Q: What does PBEsol give for KLi3Ta4O12 (space group Im-3) (remark: doubtful)?
A: The average electron effective mass is 0.49 m_0.

Q: What does HSE06 give for monoclinic Ba2SiTeSe3 (space group P21/m)?
A: The mean radius of the first coordination shell around the tellurium site is 2.514 angstrom.

Task: estimate the r2SCAN result for Ti2NiAl3 (space group Cmmm) (on the lattice of Ti2PtAl3).
Answer: density of states within about 0.2 eV of the Fermi energy 0.716 states/eV per atom

Q: What does r2SCAN give for tetragonal ordered Zr0.5Ti0.5GeSe (space group P4mm)?
A: The elastic constant C44 is 73.33 GPa, the VRH Poisson's ratio is 0.228, the isotropic aggregate V_P is 5.547 km/s, the speed of sound (shear waves, polycrystal) is 3.293 km/s and the Debye temperature Θ_D from the average sound velocity is 412.5 K.

Task: estimate the r²SCAN+rVV10 result for tetragonal BaMg2Cd3 (space group P4/mmm).
Answer: density of states within about 0.2 eV of the Fermi energy 0.432 states/eV per atom

Task: estimate the PBEsol result for L12-ordered CoPt3.
Answer: calculated band gap 0.00 eV

Task: estimate the N12 result for CAl4Cl6O (space group R3m) (at 1 GPa).
Answer: calculated band gap 2.49 eV

Task: estimate the MACE-MPA-0+D3(BJ) (machine-learned potential) result for HfO3 (space group Cmcm).
Answer: volume 12.6 Å³ per atom

Task: estimate the PET-OMAD-S (machine-learned potential) result for monoclinic Sc4AsSe4 (space group C2/m) (in the unit cell of Sc4AsTe4).
Answer: K_0 28 GPa

Task: estimate the r2SCAN result for tetragonal ordered Ba0.5Sr0.5TaO3 (space group P4/mmm).
Answer: unit-cell edge length a 4.067 angstrom, unit-cell parameter c 8.130 angstrom, mass per unit volume 8.432 g cm⁻³ and average distance from each atom to its closest neighbor 2.193 angstrom

Task: estimate the WC result for rhombohedral Cd2Pb3S3Se2 (space group R-3m).
Answer: heat of formation -0.53 eV atom⁻¹

Q: What does r2SCAN give for orthorhombic Tl4F3Br (space group Pmmm) (remark: doubtful)?
A: The orientationally averaged effective hole mass (harmonic average) is 0.406 m_0.

Task: estimate the HSE06 result for trigonal LiHf2Cl6 (space group P-31m) (under 1.5 GPa).
Answer: calculated band gap 0.00 eV

Task: estimate the PBEsol result for cubic TaRhCu4 (space group F-43m).
Answer: heat of formation -0.14 eV atom⁻¹

Task: estimate the HSEsol result for rhombohedral Rh3In4 (space group R-3m).
Answer: density of states within about 0.2 eV of the Fermi energy 0.389 states/eV per atom

Task: estimate the PBEsol result for monoclinic Y2SnTe4 (space group Cm) (under 1.5 GPa).
Answer: volume 31.9 Å³ per atom

Task: estimate the r²SCAN-L result for tetragonal Hf2CoIn (space group P4/mmm) (in the ferromagnetic phase).
Answer: magnetic moment per atom 0.29 μB per atom

Q: What does r2SCAN give for TaNO (space group C2/m) (-0.8% biaxial strain in the (100) plane)?
A: The E(ε) − E(0) is 2.136 meV per atom and the mean in-plane stress σ_∥ (positive = tensile) is -2.969 GPa.

Q: What does rev-vdW-DF2 give for orthorhombic bismuth sulfide ([001] axis strained uniaxially by -3%)?
A: The calculated minimum direct band gap is 1.217 eV.
When Bi2S3 (Pnma) is measured, the smallest direct gap is 1.7 eV (electrodeposited film).

Task: estimate the MACE-MPA-0 (machine-learned potential) result for trigonal UAs2O6 (space group P-3m1).
Answer: volume 12.2 Å³ per atom

Task: estimate the HSE12s+SOC result for tetragonal Hg2Zn5Se7 (space group I-4m2).
Answer: average electron effective mass 0.11 m_0

Q: What does PBEsol give for orthorhombic Ag2HgGeO4 (space group Aem2)?
A: The ω_max(Γ) of the simulation cell is 691.5 cm-1 and the energy per atom referenced to the Fmm2 atomic arrangement is -0.865 meV per atom.

Q: What does N12 give for orthorhombic Fe5Ni4Si3 (space group Imm2) (Imm2 configuration, 67% heteroatomic pairs)?
A: The density of states within about 0.4 eV of the Fermi energy is 0.916 states/eV per atom, the spin polarization near E_F is -44.68 % and the highest spin moment of any atom is 2.410 Bohr magnetons.

Task: estimate the MS2 result for tetragonal Mg5Sn3 (space group P4/mmm) (remark: doubtful: it includes the strain energy of another functional's geometry).
Answer: heat of formation -0.12 eV atom⁻¹